Computed values

## rhombohedral TaNbC2(11-20) (R-3m, #166), 6.3 Å film
PET-OMat-S (machine-learned potential) results
surface energy: 2.85 J m⁻²